DFT results

With DD-RSH-CAM, we obtain for Al-site Be (BeAl) in Al7BN8 [Cm, no. 8] (ordered-alloy cell, site 4b, N coordination number 4, mean interatomic distance to these N atoms 1.90 Å) (remark: this method missed its lab check) a most positive stable charge state of 3 e and a lowest thermodynamically stable charge state of -1 e.
Calculations on an F atom (bonded to Ta; 4.4 Å above the adsorbate-free surface's top heavy atom) of intact adsorbed TaF5 on clean Ir(111) surface (adsorbed at a surface density of 0.98 × 10¹⁴ per cm²) with r²SCAN+rVV10 yield a bond distance R(F–Ta) of 1.86 Å.